compound & space group & system & method & remark & E_surf [J/m^2] \\
\hline
VPt4(101) & I4/m & 9.8 Å thick layer & PET-OMat-S (machine-learned potential) & - & 2.1 \\
La2Pd6Sn(10-10) & P-3m1 & 9.9 Å thick layer & PET-OMAD-S (machine-learned potential) & - & 1.2 \\
AgAuPdSn(11-20) & P3m1 & 9.2 Å thick layer & DFT-HSE06 & doubtful: it includes the strain energy of another functional's geometry & 0.7 \\
Fe2Co3Pt5(110) & P4/mmm & 5.7 Å thick layer & DFT-PBEsol & - & 2.6 \\
Fe3Pt2Pd(001) & P2/m & 6.5 Å thick layer & PBEsol+SOC & - & 2.0 \\
MnP-type FeAs(001) & - & 11.8 Å thick layer & HSEsol & not the ground state; doubtful: it includes the strain energy of another functional's geometry & 0.8 \\
M-YTaO4(110) & - & 9.5 Å thick layer & PET-OMat-S (machine-learned potential) & - & 1.0 \\
YScPt(10-10) & P-62m & 18.3 Å thick layer & DFT-r2SCAN & - & 1.3 \\
IrCo4Ag3(11-20) & P3m1 & 4.0 Å thick layer & SevenNet-l3i5 (machine-learned potential) & - & 1.7 \\
Cs2Al2P2S(010) & C2/m & 9.9 Å thick layer & DFT (LDA) & doubtful: it includes the strain energy of another functional's geometry & 0.6 \\
Ti3Ni2Si4(001) & C2/m & 20.4 Å thick layer & r²SCAN+rVV10 & - & 1.9 \\
RuPtP(110) & F-43m & 15.7 Å thick layer & DFT-r2SCAN & - & 1.8 \\